Computed values

HSE06 on r2SCAN geometries predicts that substitutional Mg solute on the Zn site at the (0001) deformation fault (I2) in ZnO [P63mc] (net charge 0 e) (remark: not checked against measurements) has a ΔE_seg (site adjacent to the fault plane, nearest position, negative = segregation favored) of 0.024 eV and a segregation energy at the lowest-energy site near the fault (negative = bound) of 0.001 eV.